Cd3AlGaSnO8 (Cm), +2% biaxial strain in the (010) plane; DFT-PBE; calculated bandgap energy: 0.47 eV
WSTe (P3m1, #156); PBE+D3(BJ); calculated bandgap energy: 0.00 eV